Computed values

We ran RPBE on diffusion of the pair of substitutional P and a vacancy on Cu sites along the Σ5 (310)[001] symmetric tilt grain boundary in θ-CuAl2 (remark: not checked against measurements) and found that its E_seg relative to the same defect in bulk CuAl2 (negative = bound) is -0.56 eV.